transition state for inward diffusion of Si at NiAl(110) with mixed Al/Ni termination, 1.4 Si atoms/nm², between its most stable site on the surface and that 2.15 to 4.3 Å deep
functional: rev-vdW-DF2
vertical position of Si above the clean surface's outermost atoms: -4.11 Å
closest silicon–nickel contact distance: 2.08 Å
closest silicon–aluminum contact distance: 2.25 Å
partial charge on Si from Bader analysis: -0.49 e

gas-phase dissociative electron attachment e⁻ + ReO2(OMe) → ReO(OMe) + O⁻
functional: PBE0-D3(BJ)//ωB97X-D3(BJ)
remark: not checked against measurements
thermochemical threshold at 0 K: 5.46 eV

hydroxylated α-Al2O3(0001), with 15.3 bridging OH per nm², band of the symmetric Mo-F stretch of F bonded to Mo (mixed with the bend of OH bonded to two Al; one mode per cell) at the reacting site after the step O-MoF5* + H2O → O-MoF4(OH)* + HF (earlier: MoF6 binds at O-H and loses F as HF), 1.4 nm² cell
functional: DFT-PBEsol
remark: the product may have lower forms
avg. bond length (stretching bonds): 1.895 Å

bare Si(001)-2×1 surface, reaction SiH2Cl2(g) → SiHCl2* + H* (dissociative adsorption; SiHCl2 goes to the Si atom and H to the Ga atom) at the two atoms of one dimer (bare Si and bare Ga), 2.36 nm² cell
functional: r²SCAN+rVV10
remark: this method missed its lab check on barriers
transition-state energy relative to the adsorbed state: 0.70 eV
transition-state energy relative to the separated reactants: 0.18 eV
ΔE‡_rev: 1.67 eV
overall reaction barrier, maximum energy rise from any state to a subsequent state: 0.70 eV

Mg substituting for one Ni atom at a depth of 3.8 Å in Si-terminated NiSi₂(111)
functional: BEEF-vdW on rescaled rev-vdW-DF2 geometries
remark: the same calculation in rev-vdW-DF2 missed its lab check on pure metals; metastable, as a structure with a displaced host atom lies lower
Mg-on-Ni substitutional formation energy E_form with chemical potentials from the elemental solids (Ni ferromagnetic): 3.62 eV

N on O's site in amorphous In-Ga-Zn oxide (In:Ga:Zn = 1:1:2), at an O site originally bonded to Ga at 1.79 Å, Ga at 1.85 Å, Zn at 1.94 Å
functional: HSE06 (relaxed in HSE06)
remark: a learned potential made the glass; not checked against measurements, and a related check on crystals missed; one site in one model
(+1/0) thermodynamic transition level below the conduction band edge: 0.68 eV
(0/-1) thermodynamic transition level below the conduction band edge: 1.16 eV
(+1/-1) thermodynamic transition level above the valence band edge: 1.64 eV
(+1/0) thermodynamic transition level above the valence band edge: 1.88 eV
(0/-1) thermodynamic transition level above the valence band edge: 1.41 eV

orthorhombic PdF₂ [Pbca, #61]
functional: optB88-vdW//rev-vdW-DF2
remark: open d shells are described poorly without a U; only collinear orders in a small cell were searched
net magnetisation per formula unit: 0.00 μ_B
maximum local magnetic moment: 1.19 μ_B

*Mo(CO)₅ → *Mo(CO)₄ + *CO on the Si-terminated (110) facet of Mo₃Si
functional: harmonic transition-state theory on rev-vdW-DF2
remark: this method missed its lab check on barriers; a bond is so stretched that an adsorbate may be little more than its pieces; the saddle is mainly another motion than the bond's breaking
log10 of the forward rate constant in s⁻¹ at 200 °C: 9.7
log10 of the forward rate constant in s⁻¹ at 300 °C: 10.3
log10 of the forward rate constant in s⁻¹ at 400 °C: 10.7